Relaxed structures from a DFT study of Pt on Ga's site in Ga7AlAs8 (F-43m)

They can include metastable forms and reference structures, such as a clean host or a free molecule. Learned potentials proposed many of the starting structures, and made any amorphous part.

A periodic cell (Al8As64Ga55Pt, charge -1, atomic moments summing to 1.3 μB), relaxed in r2SCAN with forces of up to 0.19 eV/Å left:
128
Lattice="-11.3396 0 11.3396 0 11.3396 11.3396 -11.3396 11.3396 0" pbc="T T T"
Ga -5.66 5.665 0.005
Ga -8.513 8.536 0.036
As -1.352 1.36 1.345
As -4.242 4.236 1.407
As -7.077 7.082 1.417
As -9.878 9.957 1.479
Ga -2.801 0.02 2.8
Ga -5.664 2.832 2.833
Ga -8.5 5.676 2.84
Ga -2.83 5.655 2.827
Ga -11.302 8.524 2.834
Ga -5.661 8.496 2.837
Ga -11.346 14.132 2.804
Ga -8.467 11.328 2.872
As -4.243 1.41 4.242
As -7.086 4.247 4.248
As -1.409 4.234 4.236
As -4.252 7.067 4.247
As -12.749 9.928 4.242
As -9.919 7.078 4.267
As -7.062 9.911 4.277
As -9.912 12.759 4.257
Ga -5.669 0.008 5.667
Ga -8.501 2.835 5.673
Ga -2.831 2.83 5.661
Ga -11.331 5.665 5.677
Al -5.668 5.654 5.668
Ga -0.008 5.663 5.657
Ga -14.166 8.517 5.659
Ga -8.501 8.495 5.676
Ga -2.841 8.495 5.657
Al -11.331 11.336 5.661
As -7.092 1.41 7.092
As -9.926 4.243 7.088
As -4.249 4.245 7.084
As -12.754 7.092 7.084
As -7.087 7.069 7.084
As -1.418 7.084 7.074
As -15.59 9.927 7.086
As -9.92 9.923 7.088
As -4.279 9.911 7.058
As -12.746 12.756 7.079
As -7.091 12.77 7.084
As -9.92 15.612 7.095
Ga -8.538 0.028 8.535
Ga -5.673 2.832 8.501
Ga -14.164 5.668 8.51
Ga -8.508 5.656 8.503
Ga -2.84 5.675 8.496
Ga -17.015 8.519 8.513
Ga -11.333 8.501 8.507
Ga -5.681 8.497 8.496
Ga -0.04 8.536 8.515
Ga -8.505 11.345 8.501
Ga -2.875 11.334 8.461
Ga -14.174 11.351 8.501
Ga -11.344 14.187 8.5
As -12.755 4.243 9.92
As -7.096 4.238 9.926
As -15.59 7.092 9.923
As -9.925 7.076 9.925
As -4.266 7.083 9.919
As -18.436 9.935 9.93
As -12.757 9.926 9.919
As -7.092 9.923 9.919
As -1.475 9.969 9.878
As -15.595 12.76 9.927
As -9.924 12.769 9.92
As -4.26 12.758 9.913
As -12.755 15.609 9.922
As -7.097 15.613 9.919
As -9.936 18.47 9.935
As -9.989 1.388 9.968
Ga -8.529 2.799 11.324
Al -11.334 5.645 11.34
Ga -5.679 5.662 11.33
Ga -14.167 8.5 11.343
Ga -8.508 8.501 11.335
Ga -2.83 8.53 11.303
Al -17.008 11.336 11.346
Ga -11.339 11.344 11.336
Al -5.665 11.335 11.334
Ga -2.808 14.138 11.343
Ga -14.174 14.187 11.334
Ga -8.504 14.186 11.342
Al -11.338 17.033 11.337
Pt -11.315 22.536 11.336
As -12.747 7.073 12.75
As -7.083 12.759 12.748
As -12.74 18.466 12.742
As -9.918 4.238 12.76
As -7.087 7.087 12.756
As -15.585 9.921 12.761
As -9.923 9.927 12.756
As -4.246 9.928 12.752
As -18.42 12.755 12.761
As -12.755 12.768 12.754
As -15.582 15.612 12.76
As -9.923 15.609 12.754
Ga -8.511 5.667 14.17
Ga -11.345 8.502 14.169
Ga -5.666 8.517 14.167
Ga -14.169 11.343 14.174
Ga -8.506 11.352 14.174
Ga -17.006 14.184 14.164
Ga -11.332 14.185 14.174
Ga -14.156 17.05 14.16
As -9.925 7.092 15.592
As -12.756 9.923 15.592
As -7.091 9.927 15.591
As -15.586 12.77 15.587
As -9.928 12.76 15.597
As -18.421 15.603 15.591
As -12.754 15.611 15.583
As -15.594 18.437 15.592
Ga -8.513 8.516 17.018
Ga -17.009 11.35 17.005
Al -11.34 11.335 17.016
Ga -19.85 14.19 17.007
Ga -14.163 14.187 17.008
Al -17.006 17.016 17.009
As -9.928 9.928 18.439
As -12.762 12.756 18.418
As -15.588 15.601 18.429
As -18.42 18.438 18.424
Ga -17.012 14.186 19.849
Ga -11.333 14.15 19.855
Ga -19.859 17.053 19.856

A periodic cell (Al8As64Ga55Pt, charge -2, atomic moments summing to 0.7 μB), relaxed in r2SCAN:
128
Lattice="-11.3396 0 11.3396 0 11.3396 11.3396 -11.3396 11.3396 0" pbc="T T T"
Ga -2.83 2.835 0.046
Ga -5.67 5.672 0.01
Ga -8.505 8.508 0.036
As -1.419 1.446 1.416
As -4.269 4.267 1.42
As -7.077 7.072 1.42
As -9.914 9.948 1.358
Ga -2.817 0.06 2.818
Ga -5.67 2.842 2.843
Ga -0.049 2.834 2.828
Ga -8.498 5.669 2.843
Ga -2.841 5.665 2.841
Ga -11.288 8.543 2.792
Ga -5.675 8.495 2.843
Ga -8.521 11.294 2.808
As -12.742 9.937 4.221
As -9.924 12.753 4.224
As -4.266 1.422 4.267
As -7.092 4.248 4.263
As -1.42 4.266 4.27
As -9.924 7.086 4.251
As -4.257 7.082 4.257
As -7.083 9.922 4.258
Ga -14.152 8.526 5.647
Al -11.331 11.342 5.647
Ga -8.515 14.165 5.649
Ga -5.678 0.015 5.677
Ga -8.506 2.833 5.681
Ga -2.843 2.841 5.672
Ga -11.324 5.666 5.673
Al -5.673 5.664 5.674
Ga -0.01 5.673 5.669
Ga -8.497 8.493 5.665
Ga -2.843 8.495 5.673
Ga -5.67 11.328 5.667
As -7.097 1.409 7.095
As -9.934 4.238 7.098
As -4.263 4.248 7.094
As -12.753 7.091 7.08
As -7.092 7.076 7.092
As -1.42 7.073 7.076
As -15.587 9.926 7.078
As -9.918 9.926 7.077
As -4.26 9.922 7.08
As -12.75 12.756 7.078
As -7.082 12.764 7.08
As -9.917 15.596 7.081
Ga -8.536 0.022 8.536
Ga -11.312 2.786 8.548
Ga -5.685 2.833 8.505
Ga -14.159 5.664 8.512
Ga -8.507 5.652 8.505
Ga -2.843 5.671 8.498
Ga -17.01 8.518 8.508
Ga -11.331 8.506 8.5
Ga -5.665 8.494 8.497
Ga -0.04 8.51 8.508
Ga -14.175 11.349 8.5
Ga -8.496 11.339 8.498
Ga -2.81 11.291 8.52
Ga -11.342 14.181 8.498
Ga -5.65 14.165 8.514
As -12.755 4.238 9.927
As -7.101 4.238 9.933
As -15.59 7.087 9.92
As -9.923 7.082 9.923
As -4.254 7.084 9.925
As -18.434 9.918 9.924
As -12.756 9.925 9.922
As -7.076 9.925 9.92
As -1.362 9.948 9.918
As -15.6 12.755 9.926
As -9.917 12.763 9.919
As -4.224 12.754 9.922
As -12.755 15.6 9.923
As -7.081 15.596 9.916
As -9.922 18.444 9.92
As -9.979 1.33 9.981
Ga -8.549 2.787 11.313
Al -11.339 5.654 11.339
Ga -5.676 5.665 11.326
Ga -14.177 8.504 11.345
Ga -8.5 8.505 11.332
Ga -2.794 8.541 11.288
Al -17.024 11.335 11.34
Ga -11.338 11.346 11.34
Al -5.645 11.342 11.331
Ga -14.178 14.179 11.333
Ga -8.496 14.181 11.343
Al -11.334 17.027 11.333
Pt -11.404 22.666 11.406
As -4.221 9.936 12.744
As -12.742 18.452 12.742
As -9.928 4.238 12.755
As -12.756 7.081 12.756
As -7.081 7.091 12.756
As -15.6 9.922 12.76
As -9.92 9.925 12.758
As -18.437 12.751 12.757
As -12.759 12.761 12.761
As -7.075 12.755 12.75
As -15.59 15.601 12.756
As -9.923 15.6 12.753
Ga -8.511 5.662 14.161
Ga -11.345 8.504 14.177
Ga -5.645 8.525 14.155
Ga -14.18 11.336 14.179
Ga -8.499 11.349 14.177
Ga -17.017 14.171 14.162
Ga -11.331 14.179 14.178
Ga -14.155 17.033 14.157
As -9.919 7.087 15.59
As -12.759 9.922 15.599
As -7.08 9.924 15.588
As -15.594 12.763 15.595
As -9.927 12.752 15.601
As -18.421 15.598 15.59
As -12.755 15.6 15.591
As -15.583 18.435 15.586
Ga -8.509 8.516 17.014
Al -11.341 11.334 17.026
Ga -14.161 14.17 17.018
Al -17.002 17.017 17.005
As -9.926 9.918 18.436
As -12.757 12.75 18.439
As -15.588 15.598 18.423
As -18.42 18.431 18.422
Ga -19.851 17.024 19.85

A periodic cell (Al8As64Ga55Pt, atomic moments summing to 0.7 μB), relaxed in r2SCAN:
128
Lattice="-11.3396 0 11.3396 0 11.3396 11.3396 -11.3396 11.3396 0" pbc="T T T"
As -1.364 1.423 1.394
As -4.245 4.257 1.42
As -7.08 7.077 1.425
As -9.957 9.898 1.41
Ga -5.66 2.832 2.833
Ga -8.496 5.657 2.84
Ga -5.667 8.502 2.838
Ga -8.529 11.333 2.828
Ga -14.139 11.355 2.818
As -4.239 1.417 4.248
As -12.748 9.924 4.249
As -7.076 4.247 4.257
As -1.421 4.263 4.26
As -9.908 7.073 4.269
As -4.254 7.088 4.259
As -7.089 9.917 4.256
As -9.928 12.759 4.251
Ga -5.667 0.005 5.669
Ga -8.502 2.833 5.668
Al -5.665 5.666 5.674
Ga -14.177 8.513 5.664
Ga -8.498 8.502 5.682
Al -11.336 11.339 5.668
Ga -14.172 14.175 5.673
As -7.091 1.418 7.091
As -4.254 4.25 7.091
As -9.913 4.265 7.082
As -12.758 7.096 7.085
As -7.074 7.088 7.092
As -1.42 7.078 7.08
As -15.596 9.924 7.089
As -9.919 9.927 7.087
As -4.241 9.924 7.095
As -12.754 12.753 7.086
As -7.081 12.76 7.088
As -9.919 15.59 7.085
Ga -5.674 2.833 8.509
Ga -11.351 2.861 8.493
Ga -14.183 5.683 8.501
Ga -8.502 5.68 8.507
Ga -17.028 8.517 8.51
Ga -11.336 8.512 8.504
Ga -5.662 8.509 8.511
Ga -14.178 11.345 8.505
Ga -8.499 11.34 8.505
Ga -11.341 14.173 8.504
Ga -14.172 17.004 8.507
Ga -11.331 19.829 8.496
As -9.978 1.423 9.924
As -12.759 4.271 9.919
As -7.094 4.254 9.923
As -15.6 7.098 9.922
As -9.921 7.095 9.923
As -4.241 7.092 9.924
As -18.451 9.927 9.931
As -12.759 9.926 9.923
As -7.077 9.93 9.924
As -1.354 9.925 9.931
As -15.601 12.753 9.928
As -9.919 12.758 9.922
As -4.231 12.761 9.928
As -12.755 15.589 9.926
As -7.079 15.589 9.922
As -9.919 18.415 9.921
Ga -14.153 2.843 11.347
Ga -8.533 2.834 11.344
Ga -17.005 5.668 11.34
Al -11.341 5.681 11.336
Ga -14.18 8.511 11.342
Ga -8.5 8.513 11.335
Pt -22.653 11.326 11.342
Al -17.025 11.338 11.34
Ga -11.339 11.342 11.339
Al -5.653 11.344 11.336
Ga -14.179 14.173 11.337
Ga -8.499 14.173 11.342
Ga -17.007 17.012 11.344
Al -11.335 17.005 11.339
Ga -14.142 19.856 11.344
Ga -8.516 19.833 11.351
As -4.228 9.935 12.749
As -9.929 4.266 12.757
As -12.758 7.094 12.754
As -7.081 7.097 12.754
As -15.602 9.928 12.757
As -9.92 9.926 12.756
As -18.448 12.751 12.75
As -12.76 12.757 12.758
As -7.076 12.755 12.752
As -15.599 15.589 12.759
As -9.919 15.59 12.757
As -12.75 18.416 12.761
Ga -11.341 2.852 14.182
Ga -14.173 5.679 14.177
Ga -8.503 5.68 14.172
Ga -11.344 8.511 14.174
Ga -5.654 8.519 14.166
Ga -14.18 11.339 14.174
Ga -8.5 11.347 14.171
Ga -17.028 14.171 14.169
Ga -11.337 14.174 14.174
Ga -14.18 17.009 14.175
Ga -11.337 19.822 14.193
As -9.922 7.095 15.591
As -12.759 9.929 15.593
As -7.081 9.928 15.587
As -15.599 12.761 15.589
As -9.923 12.756 15.593
As -18.429 15.599 15.59
As -12.758 15.592 15.592
As -15.594 18.431 15.59
Ga -14.171 8.505 17.008
Ga -8.503 8.514 17.009
Ga -17.006 11.344 17.013
Al -11.34 11.342 17.009
Ga -19.842 14.174 17.004
Ga -14.182 14.179 17.008
Ga -22.673 17.011 17.009
Al -17.013 17.016 17.006
Ga -11.347 17.009 17.012
As -9.927 9.925 18.425
As -12.753 12.765 18.421
As -15.596 15.601 18.422
As -18.428 18.431 18.423
Ga -16.996 14.174 19.846
Ga -19.839 17.007 19.842
Ga -14.143 11.347 19.86
Ga -8.534 11.351 19.858

A periodic cell (Al4As32Ga27Pt, atomic moments summing to 0.7 μB), relaxed in r2SCAN:
64
Lattice="0 11.3396 0 -11.3396 0 0 0 0 11.3396" pbc="T T T"
Al -0.007 5.657 0.016
Ga -2.827 8.496 0
Al -5.679 11.324 0.015
As -1.362 1.333 1.444
As -7.102 1.416 1.409
As -9.918 4.241 1.416
As -4.24 4.232 1.416
As -7.099 7.105 1.411
As -1.424 7.075 1.426
As -10.044 9.93 1.418
As -4.237 9.924 1.416
Ga -8.553 0.025 2.814
Ga -11.331 2.829 2.838
Ga -5.676 2.828 2.83
Ga -8.504 5.669 2.826
Ga -2.842 5.667 2.839
Ga -5.664 8.514 2.824
Ga -2.829 11.336 2.849
Ga -0.023 8.483 2.859
As -7.086 4.254 4.247
As -7.097 9.927 4.235
As -9.932 1.419 4.28
As -4.253 1.419 4.252
As -1.42 4.253 4.256
As -9.912 7.082 4.256
As -4.27 7.08 4.256
As -1.427 9.911 4.269
Ga -5.662 0.018 5.666
Ga -8.49 2.838 5.673
Ga -2.831 2.829 5.675
Ga -11.326 5.674 5.665
Al -5.674 5.662 5.677
Ga -8.505 8.512 5.669
Ga -2.844 8.496 5.673
Al -0.007 11.324 5.682
As -7.066 1.419 7.084
As -1.402 1.418 7.097
As -4.247 4.247 7.091
As -9.906 4.272 7.071
As -7.087 7.091 7.086
As -1.421 7.08 7.087
As -9.918 9.923 7.097
As -4.243 9.921 7.106
Ga -8.503 0.029 8.494
Ga -2.789 0.003 8.538
Ga -5.651 2.828 8.512
Ga -11.307 2.853 8.484
Ga -8.491 5.67 8.505
Ga -2.833 5.662 8.511
Ga -11.334 8.503 8.508
Ga -5.678 8.507 8.512
As -9.902 1.446 9.889
As -4.244 1.392 9.945
As -1.401 4.241 9.92
As -7.068 4.255 9.922
As -9.936 7.065 9.923
As -4.252 7.088 9.921
As -7.103 9.932 9.922
As -1.362 9.902 10.001
Pt -11.284 0.048 11.297
Ga -8.505 2.841 11.31
Ga -2.786 2.795 11.332
Ga -5.662 5.673 11.32
Ga -8.558 8.533 11.316

A periodic cell (Al4As32Ga27Pt, charge +2, net moment 1 μB), relaxed in HSE06:
64
Lattice="0 11.3396 0 -11.3396 0 0 0 0 11.3396" pbc="T T T"
Ga -8.497 2.843 0.014
Al -0.014 5.665 0.009
Ga -2.854 8.486 0.03
Al -5.675 11.327 0.009
Pt -0.013 11.327 0.003
As -7.081 1.42 1.406
As -1.408 1.37 1.409
As -4.245 4.244 1.42
As -9.92 4.259 1.406
As -7.096 7.095 1.42
As -1.42 7.08 1.417
As -9.971 9.932 1.408
As -4.26 9.92 1.417
Ga -8.499 0.057 2.835
Ga -11.283 2.841 2.835
Ga -5.67 2.837 2.834
Ga -8.503 5.67 2.834
Ga -2.841 5.677 2.836
Ga -5.663 8.499 2.836
Ga -0.034 8.488 2.85
Ga -2.852 11.306 2.85
As -4.251 1.419 4.246
As -1.426 4.246 4.241
As -7.088 4.252 4.246
As -9.92 7.089 4.246
As -7.094 9.914 4.241
As -9.931 1.408 4.272
As -4.266 7.074 4.261
As -1.421 9.919 4.258
Ga -5.675 0.026 5.671
Ga -8.497 2.843 5.667
Ga -2.838 2.838 5.666
Ga -11.314 5.665 5.671
Al -5.677 5.662 5.673
Ga -8.502 8.501 5.667
Ga -2.841 8.499 5.658
Al -0.013 11.327 5.671
As -7.094 1.425 7.091
As -1.412 1.42 7.076
As -9.915 4.245 7.091
As -4.251 4.253 7.083
As -7.087 7.089 7.082
As -1.426 7.093 7.089
As -9.92 9.928 7.076
As -4.247 9.914 7.089
Ga -2.838 0.054 8.496
Ga -5.67 2.843 8.493
Ga -0.016 2.841 8.493
Ga -8.497 5.67 8.493
Ga -2.838 5.669 8.499
Ga -11.285 8.502 8.495
Ga -5.671 8.502 8.498
Ga -8.498 11.323 8.493
As -9.949 1.391 9.946
As -4.276 1.408 9.927
As -7.095 4.246 9.911
As -1.409 4.258 9.915
As -9.932 7.064 9.928
As -4.252 7.088 9.914
As -7.082 9.93 9.915
As -1.415 9.925 9.962
Ga -2.835 2.837 11.28
Ga -5.675 5.665 11.311
Ga -8.502 8.505 11.28

A periodic cell (Al4As32Ga27Pt, charge -1, net moment 2 μB), relaxed in HSE06:
64
Lattice="0 11.3396 0 -11.3396 0 0 0 0 11.3396" pbc="T T T"
Ga -2.812 2.8 0.014
Al -0.011 5.656 0.009
Ga -8.54 8.527 0.013
Al -5.683 11.329 0.008
As -1.406 1.333 1.398
As -7.107 1.413 1.409
As -9.927 4.231 1.409
As -4.252 4.249 1.413
As -7.091 7.088 1.413
As -1.419 7.088 1.416
As -10.007 9.933 1.398
As -4.252 9.922 1.417
Ga -2.838 0.01 2.836
Ga -5.678 2.826 2.824
Ga -0.019 2.796 2.807
Ga -8.515 5.662 2.824
Ga -2.833 5.67 2.83
Ga -11.33 8.501 2.835
Ga -5.67 8.507 2.83
Ga -8.544 11.321 2.806
As -1.416 4.246 4.246
As -7.09 4.25 4.246
As -7.093 9.925 4.246
As -1.422 9.917 4.249
As -9.936 1.403 4.252
As -4.261 1.42 4.255
As -9.919 7.08 4.256
As -4.263 7.077 4.255
Ga -5.666 0.008 5.663
Ga -8.511 2.83 5.66
Ga -2.828 2.824 5.672
Ga -11.332 5.674 5.663
Al -5.678 5.662 5.674
Ga -8.515 8.512 5.672
Ga -2.836 8.503 5.667
Al -0.012 11.329 5.676
As -7.071 1.423 7.068
As -1.411 1.413 7.102
As -4.25 4.247 7.084
As -9.917 4.27 7.069
As -7.092 7.09 7.084
As -1.417 7.089 7.091
As -9.927 9.93 7.101
As -4.251 9.922 7.091
Ga -8.499 0.038 8.495
Ga -11.301 2.841 8.495
Ga -5.662 2.828 8.508
Ga -8.511 5.678 8.508
Ga -2.831 5.661 8.51
Ga -5.679 8.509 8.51
Ga -0.018 8.53 8.537
Ga -2.81 11.322 8.537
As -4.255 1.401 9.934
As -9.884 1.455 9.878
As -1.412 4.234 9.922
As -7.073 4.266 9.912
As -9.94 7.084 9.934
As -4.258 7.082 9.916
As -7.106 9.927 9.922
As -1.403 9.937 10.002
Pt -11.283 0.057 11.28
Ga -8.5 2.839 11.297
Ga -5.667 5.673 11.325
Ga -2.838 8.503 11.327

A periodic cell (Al4As32Ga27Pt, charge -2, net moment 1 μB), relaxed in HSE06:
64
Lattice="0 11.3396 0 -11.3396 0 0 0 0 11.3396" pbc="T T T"
Ga -2.866 2.852 0.032
Ga -8.487 8.474 0.033
Pt -11.285 0.052 0.073
As -7.111 1.402 1.402
As -1.473 1.405 1.357
As -9.937 4.23 1.4
As -4.282 4.281 1.429
As -7.059 7.056 1.429
As -1.416 7.097 1.412
As -9.932 9.867 1.36
As -4.245 9.923 1.412
Ga -2.829 0.046 2.806
Ga -5.688 2.82 2.824
Ga -0.057 2.793 2.784
Ga -8.52 5.651 2.824
Ga -2.83 5.681 2.834
Ga -11.293 8.511 2.808
Ga -5.66 8.508 2.834
Ga -8.545 11.282 2.787
As -9.952 1.389 4.223
As -7.092 4.247 4.249
As -1.409 9.932 4.214
As -4.267 1.418 4.258
As -1.415 4.253 4.254
As -9.922 7.072 4.258
As -4.253 7.086 4.268
As -7.085 9.923 4.255
Ga -8.527 2.813 5.641
Ga -5.669 0.012 5.67
Ga -2.833 2.826 5.671
Ga -11.328 5.671 5.669
Al -5.676 5.663 5.675
Ga -8.515 8.507 5.672
Ga -2.814 8.524 5.655
Al -0.013 11.327 5.672
As -7.092 1.416 7.067
As -1.414 1.415 7.1
As -9.925 4.249 7.067
As -4.248 4.254 7.091
As -7.086 7.092 7.09
As -1.407 7.1 7.086
As -9.925 9.927 7.101
As -4.24 9.931 7.084
Ga -8.521 0.051 8.519
Ga -11.29 2.819 8.518
Ga -5.676 2.825 8.498
Ga -8.516 5.666 8.497
Ga -2.822 5.675 8.508
Ga -5.666 8.518 8.508
Ga -0.025 8.546 8.557
Ga -2.796 11.315 8.555
As -9.946 1.394 9.92
As -4.259 1.415 9.925
As -1.421 4.234 9.92
As -7.088 4.254 9.912
As -9.926 7.081 9.928
As -4.251 7.09 9.921
As -7.105 9.92 9.921
As -1.35 9.992 10.022
Ga -8.532 2.808 11.28
Ga -5.67 5.669 11.319
Al -0.014 5.661 11.337
Ga -2.807 8.534 11.304
Al -5.679 11.327 11.337

A periodic cell (Al4As32Ga27Pt, charge -3), relaxed in HSE06:
64
Lattice="0 11.3396 0 -11.3396 0 0 0 0 11.3396" pbc="T T T"
Al -0.008 5.66 0.003
Al -5.679 11.333 0.003
Ga -2.818 2.811 0.062
Ga -8.528 8.522 0.062
As -7.11 1.411 1.414
As -1.381 1.394 1.378
As -9.929 4.231 1.414
As -4.264 4.275 1.417
As -7.065 7.076 1.417
As -1.405 7.119 1.399
As -4.22 9.934 1.399
As -9.946 9.959 1.377
Ga -2.799 0.07 2.793
Ga -5.676 2.827 2.824
Ga -0.065 2.812 2.813
Ga -8.512 5.664 2.824
Ga -2.82 5.693 2.817
Ga -11.269 8.541 2.793
Ga -5.647 8.519 2.817
Ga -8.528 11.275 2.813
As -9.939 1.401 4.234
As -1.405 9.935 4.215
As -4.261 1.42 4.259
As -7.097 4.242 4.253
As -1.421 4.275 4.261
As -9.919 7.079 4.258
As -4.257 7.082 4.253
As -7.066 9.919 4.26
Ga -2.821 8.519 5.642
Ga -5.671 0.016 5.667
Ga -8.525 2.815 5.666
Ga -2.828 2.828 5.673
Ga -11.323 5.669 5.667
Al -5.679 5.661 5.673
Ga -8.512 8.512 5.674
Al -0.007 11.332 5.674
As -7.089 1.409 7.084
As -1.419 1.409 7.106
As -4.258 4.244 7.093
As -9.931 4.251 7.084
As -7.097 7.081 7.093
As -1.421 7.076 7.06
As -9.931 9.921 7.106
As -4.264 9.92 7.06
Ga -8.543 0.058 8.539
Ga -11.281 2.797 8.539
Ga -5.671 2.815 8.52
Ga -8.525 5.669 8.52
Ga -2.828 5.664 8.507
Ga -5.676 8.512 8.507
Ga -0.066 8.521 8.525
Ga -2.818 11.274 8.525
As -4.239 1.402 9.935
As -1.42 4.23 9.926
As -7.087 4.253 9.925
As -9.938 7.101 9.935
As -4.264 7.077 9.914
As -7.109 9.92 9.926
As -1.381 9.959 9.942
As -9.971 1.368 9.967
Pt 0 0.001 11.335
Ga -8.542 2.798 11.275
Ga -5.671 5.669 11.32
Ga -2.799 8.541 11.263

A periodic cell (Al4As32Ga27Pt, charge +3), relaxed in HSE06:
64
Lattice="0 11.3396 0 -11.3396 0 0 0 0 11.3396" pbc="T T T"
Al -0.01 5.673 0.008
Ga -2.848 8.492 0.032
Al -5.667 11.331 0.008
Pt -0.053 11.287 0.029
Ga -8.496 2.843 0.079
As -7.064 1.414 1.424
As -1.384 1.441 1.378
As -9.925 4.276 1.423
As -4.247 4.254 1.424
As -7.087 7.092 1.424
As -1.415 7.086 1.412
As -4.255 9.924 1.412
As -9.899 9.955 1.378
Ga -5.66 2.846 2.843
Ga -8.494 5.679 2.843
Ga -2.84 5.686 2.837
Ga -5.654 8.5 2.836
Ga -0.038 8.507 2.832
Ga -2.834 11.303 2.831
Ga -8.474 0.066 2.861
Ga -11.273 2.867 2.86
As -4.24 1.413 4.236
As -1.434 4.255 4.248
As -9.926 7.1 4.236
As -7.085 9.906 4.248
As -1.412 9.929 4.249
As -9.933 1.408 4.274
As -7.088 4.251 4.251
As -4.265 7.075 4.26
Ga -2.839 8.5 5.645
Ga -5.682 0.029 5.675
Ga -8.499 2.841 5.669
Ga -2.844 2.84 5.666
Ga -11.31 5.658 5.674
Al -5.676 5.664 5.671
Ga -8.5 8.496 5.665
Al -0.009 11.33 5.672
As -7.117 1.421 7.11
As -1.419 1.415 7.068
As -9.92 4.222 7.11
As -4.259 4.251 7.083
As -7.089 7.082 7.083
As -1.433 7.086 7.074
As -9.924 9.92 7.069
As -4.253 9.907 7.074
Ga -2.862 0.062 8.469
Ga -5.676 2.84 8.494
Ga -0.06 2.831 8.509
Ga -8.5 5.664 8.493
Ga -2.844 5.673 8.488
Ga -11.277 8.477 8.47
Ga -5.667 8.497 8.488
Ga -8.508 11.28 8.509
As -4.278 1.409 9.923
As -7.118 4.222 9.914
As -1.417 4.277 9.916
As -9.931 7.062 9.923
As -4.249 7.091 9.916
As -7.062 9.923 9.917
As -1.41 9.93 9.896
As -9.992 1.347 10.02
Ga -2.857 2.867 11.261
Ga -5.682 5.657 11.307
Ga -8.473 8.482 11.26

A periodic cell (Al4As32Ga27Pt, charge +1, net moment 2 μB), relaxed in HSE06:
64
Lattice="0 11.3396 0 -11.3396 0 0 0 0 11.3396" pbc="T T T"
Ga -8.507 2.833 0.008
Al -0.012 5.666 0.002
Ga -2.845 8.495 0.024
Al -5.674 11.328 0.002
Pt -0.007 11.334 0.05
As -7.083 1.416 1.406
As -1.465 1.415 1.368
As -9.924 4.257 1.406
As -4.264 4.265 1.424
As -7.075 7.076 1.424
As -1.419 7.08 1.419
As -9.926 9.875 1.366
As -4.26 9.92 1.419
Ga -8.515 0.027 2.811
Ga -11.313 2.826 2.812
Ga -5.673 2.835 2.836
Ga -8.504 5.667 2.836
Ga -2.841 5.677 2.841
Ga -5.662 8.499 2.841
Ga -0.007 8.493 2.831
Ga -2.847 11.333 2.831
As -1.42 4.241 4.24
As -7.09 4.25 4.25
As -7.099 9.92 4.239
As -1.414 9.926 4.234
As -9.941 1.399 4.25
As -4.255 1.417 4.252
As -9.923 7.085 4.252
As -4.256 7.084 4.268
Ga -5.677 0.02 5.674
Ga -8.509 2.831 5.657
Ga -2.839 2.836 5.668
Ga -11.32 5.663 5.674
Al -5.675 5.665 5.672
Ga -8.503 8.501 5.668
Ga -2.826 8.514 5.658
Al -0.013 11.326 5.669
As -7.103 1.418 7.089
As -1.411 1.422 7.079
As -9.922 4.236 7.089
As -4.254 4.256 7.084
As -7.085 7.086 7.084
As -1.414 7.103 7.092
As -9.918 9.929 7.079
As -4.236 9.926 7.093
Ga -2.822 0.049 8.521
Ga -5.676 2.837 8.492
Ga -0.008 2.831 8.512
Ga -8.503 5.663 8.492
Ga -2.834 5.676 8.496
Ga -11.291 8.516 8.52
Ga -5.664 8.507 8.496
Ga -8.508 11.332 8.512
As -9.957 1.382 9.95
As -4.276 1.417 9.926
As -7.098 4.242 9.91
As -1.417 4.262 9.913
As -9.922 7.063 9.926
As -4.25 7.09 9.915
As -7.078 9.922 9.913
As -1.398 9.94 9.974
Ga -2.867 2.873 11.302
Ga -5.676 5.664 11.318
Ga -8.468 8.472 11.301

A periodic cell (Al4As32Ga27Pt, charge +1), relaxed in HSE06 with forces of up to 0.10 eV/Å left:
64
Lattice="0 11.3396 0 -11.3396 0 0 0 0 11.3396" pbc="T T T"
Al -0.016 5.663 0.008
Ga -2.856 8.483 0.042
Al -5.677 11.323 0.008
As -1.405 1.286 1.405
As -7.099 1.416 1.394
As -9.924 4.241 1.394
As -4.244 4.227 1.414
As -7.113 7.095 1.414
As -1.434 7.063 1.432
As -10.054 9.935 1.405
As -4.277 9.906 1.432
Ga -8.54 0.042 2.809
Ga -11.298 2.8 2.809
Ga -5.678 2.821 2.829
Ga -8.519 5.662 2.829
Ga -2.846 5.654 2.844
Ga -5.686 8.494 2.845
Ga -0.043 8.484 2.852
Ga -2.856 11.297 2.852
As -4.247 1.413 4.242
As -1.416 4.226 4.24
As -7.082 4.258 4.235
As -9.927 7.093 4.242
As -7.114 9.924 4.24
As -9.926 1.414 4.282
As -4.267 7.073 4.26
As -1.439 9.901 4.275
Ga -5.666 0.022 5.661
Ga -2.832 2.822 5.671
Ga -8.489 2.851 5.665
Ga -11.318 5.674 5.661
Al -5.678 5.662 5.675
Ga -8.518 8.508 5.671
Ga -2.849 8.49 5.685
Al -0.016 11.323 5.669
As -7.067 1.43 7.067
As -1.398 1.416 7.093
As -9.91 4.273 7.067
As -4.239 4.255 7.077
As -7.084 7.101 7.077
As -1.417 7.092 7.109
As -9.924 9.941 7.093
As -4.248 9.923 7.109
Ga -8.484 0.029 8.477
Ga -2.81 0.037 8.533
Ga -11.311 2.856 8.477
Ga -5.665 2.85 8.488
Ga -8.49 5.675 8.488
Ga -2.835 5.664 8.514
Ga -11.302 8.53 8.533
Ga -5.675 8.505 8.514
As -4.279 1.407 9.923
As -9.889 1.451 9.883
As -1.399 4.24 9.915
As -7.073 4.267 9.907
As -9.933 7.061 9.923
As -4.246 7.093 9.925
As -7.099 9.941 9.915
As -1.406 9.934 10.055
Pt -11.282 0.058 11.278
Ga -2.812 2.801 11.294
Ga -8.486 2.854 11.308
Ga -5.667 5.673 11.311
Ga -8.539 8.528 11.294
